Computed values

Crystal; Method; Remark; Energy of the substitutional N above the most stable state of N there [eV]; Energy of the interstitial N above the most stable state of N there [eV]
N diffusion along the Σ5(210)[001] STGB in fcc Rh; GGA-PBEsol; the same calculation in r2SCAN missed its lab check; 0.61; 0.00